| Crystal | Case | Functional | Remark | Result |
|---|---|---|---|---|
| wurtzite gallium nitride | Mo dopant on a Ga site, charge +2, spin 1/2, about Cs symmetry, nucleus: Ga with 4 N at 1.92 to 2.03 Å, 3.27 Å from the atom with the most spin | HSE06 | - | ⁶⁹Ga quadrupolar coupling constant CQ 31.7 MHz; quadrupolar asymmetry parameter ηQ 0.01; spin-up minus spin-down electron count in the atom's Voronoi cell 0.002 electrons |
| monoclinic gallium oxide | Br dopant on an O site, charge +2, spin 1/2, on the O site with 3 Ga at a mean 1.91 Å, about C1 symmetry, nucleus: Ga with 5 O at 1.90 to 2.07 Å and 1 Br at 2.49 Å, 3.83 Å from the atom with the most spin | HSE06 | this charge is never the stable one | ⁶⁹Ga quadrupolar coupling constant CQ -9.54 MHz; quadrupolar asymmetry parameter ηQ 0.57; spin-up minus spin-down electron count in the atom's Voronoi cell -0.001 electrons; Ns↑ − Ns↓ in the atom's PAW sphere -0.001 electrons; p-orbital spin population in the atom's PAW sphere -0.001 electrons |